First-principles data

crystal; symmetry; method; remark; total-energy difference E − E(ordered I4/m) [meV/atom]
O6SnSr2Ti; P4/mbm, no. 127; LDA; doubtful: it includes the strain energy of another functional's geometry; -2.093
O6SnSr2Zr; P4/mbm, no. 127; LDA; doubtful: it includes the strain energy of another functional's geometry; 9.601